Calculated properties

According to r2SCAN+rVV10, one H2 molecule in amorphous SiCN:H with a hydrogen content of 39 at.% (simulation cell Si36N22C28H54) (at rest in the lowest-energy site of one cell, centered 2.61 Å from the nearest atom of the pristine glass, shortest H–H contact 2.62 Å) (remark: the glass is a bond-switching model) has a sum of the net Bader charges of the molecule's atoms of 0.00 e, an intramolecular bond length of 0.747 Å, a maximum displacement magnitude among the glass matrix atoms of 0.02 Å and an E_strain (glass) of 0.00 eV.
According to r²SCAN, a Si dangling bond (backed by two Si and one O) near the interface of HfSiO4 on Si(001) (0.6 Å into the Si from interface 2, the lower (001) face of Si against HfSiO4, total charge 0, reaction: Si• + H2O → Si-OH + H) (remark: one path at one site in one model; the bonds that change differ from those named; the released atom ends up bonded, not free; the products have a lower arrangement; not checked against measurements) has an energy of the final state with respect to the neutral dangling bond plus free H2O of -0.54 eV.
At the DD-r2SCAN level, interstitial C in β-Ga2O3 (space group C2/m) (net spin 1 μB at charge -1 and 0 μB at charge -2) (remark: such barriers missed their lab check, and real ones can be far lower) shows a classical e⁻ capture barrier (CCD curve crossing, q_initial = -1) of 0.02 eV and a Marcus electron-capture barrier, q = -1 of 0.02 eV.
At the HSE06 on r2SCAN geometries level, an O atom (neighbours In at 2.11 Å (which has 5 O), In at 2.13 Å (6 O), In at 2.26 Å (7 O), In at 2.31 Å (6 O); 2.81 Å from the defect) at an O vacancy (charge +1; the missing O was bonded to 3 In; nearest metals In at 2.0 Å, In at 2.1 Å, In at 2.3 Å, In at 3.3 Å and Ga at 3.6 Å) in amorphous indium gallium zinc oxide with an atomic ratio of In:Ga:Zn = 3:1:1 (remark: a learned potential made the glass; it may ionize in a larger cell; this form is never the stable one in HSE06) shows a s-like net spin within the atom's PAW radius of 0.004 electrons and a p-projected spin density integrated over the atomic PAW sphere of 0.024 electrons.
According to r2SCAN+rVV10, MoCl5 adsorbed on a full inhibitor layer of acetone (bound by acetone → C3H5O* + ½ H2; 4.6 per nm²), less one molecule per cell, on bare Mo(110) (1.54 nm² cell) (remark: not checked against measurements; the inhibitors move aside, over an unknown barrier) has an E_ads of the molecule (negative = bound) of -4.74 eV.
According to LAK on r2SCAN geometries, an In atom (bonded to 5 O; 3.79 Å from the defect) at an O vacancy holding one H (charge -1; as H on metal; the missing O was bonded to 1 In, 2 Ga and 1 Zn; nearest metals Ga at 1.9 Å, Ga at 2.2 Å, In at 2.3 Å, Ga at 2.9 Å and Zn at 3.0 Å) in a-InGaZnO4 at a low density of 4.75 g/cm³ (remark: such values missed their lab check, which had only other elements; a learned potential made the glass; metals trap two of the electrons, and in HSE06 such forms are almost never as stable as charge +1) has a QCC C_Q for In-115 of 197 MHz.
According to scalar-relativistic r2SCAN, the Sc + Pb system (two neutral atoms in free space) (lowest electronic state found, positive when Pb carries the partial positive charge) has an electric dipole moment μ(r = 0.3 Å) of 2.61 D, an electric dipole moment μ(r = 0.35 Å) of 2.87 D, an electric dipole moment μ(r = 0.4 Å) of -0.62 D, an electric dipole moment μ(r = 0.45 Å) of 2.39 D, an electric dipole moment μ(r = 0.5 Å) of -2.07 D and an electric dipole moment μ(r = 0.6 Å) of -4.40 D.
According to HSE06-D3(BJ)//r2SCAN+rVV10, the ligand transfer F* + Hhfac → hfac* + HF, which hands hfac to a top In atom (originally bonded to 6 F) on InF3(01-12) (1.17 nm² surface cell) (remark: r2SCAN+rVV10 missed its lab check on barriers) has an energy barrier from the adsorbed state of 0.58 eV, a transition-state energy relative to the separated reactants of -0.22 eV and a barrier for the reverse step, starting from the adsorbed products of 0.30 eV.